First-principles data

When the reaction Al* + 3 F* + SiH4(g) → Al vacancy + AlHF2(g) + SiH3F(g) at a top Al atom (originally bonded to 5 F) on (11-20)-oriented α-AlF₃ (in-plane supercell area: 1.39 nm2) is calculated with ωB97M-V//r2SCAN+rVV10 (remark: r2SCAN+rVV10 missed its lab check on which materials etch), the overall energy of reaction per atom etched is 4.46 eV.
We ran rev-vdW-DF2//r2SCAN+rVV10 on the etch reaction HfF4(s) + 3 HCl(g) → HfFCl3(g) + 3 HF(g) of bulk HfF4 (C2/c) (remark: only r2SCAN+rVV10 has a lab check's verdict) and found that its overall energy of reaction per atom etched is 2.61 eV.
When the reaction Al* + 3 F* + 3 C2H6(g) → Al vacancy + Al(C2H5)3(g) + 3 HF(g) at a top Al atom (originally bonded to 3 F and 3 O) on fluorinated α-Al₂O₃ (0001) surface with an F coverage of 10.2 nm⁻² (1.37 nm² cell of a rebuilt version of the surface) is calculated with r2SCAN+rVV10 (remark: this method missed its lab check on which materials etch; the starting site has a lower form; the surface has many rebuilt forms, and lower ones may exist), the overall energy of reaction per atom etched is 10.99 eV.